Computed values

Within DD-PBE0 on HSE06 geometries, the Si_Al–Zr_Al center in 2H-AlN (charge 0, spin 1, about C1 symmetry, nucleus: N with 1 Si at 1.71 Å, 2 Al at 1.86 to 1.92 Å and 1 Zr at 2.18 Å, 2.18 Å from the atom with the most spin) (remark: the sign means little, as η is near 1) is found to have a quadrupolar coupling constant C_Q for nitrogen-14 of -1.12 MHz.